Computed values

Formula, Case, Theory, Remark, ¹¹⁵In quadrupolar coupling constant C_Q [MHz]
amorphous InGaZnO4, "In atom (bonded to 5 O; 3.24 Å from the defect) at interstitial H (charge +1; as a hydroxyl; nearest metals Ga at 2.4 Å, Zn at 2.5 Å, Zn at 2.7 Å, Zn at 2.8 Å and Ga at 3.0 Å)", LAK on r2SCAN geometries, "such values missed their lab check, which had only other elements; a learned potential made the glass", 341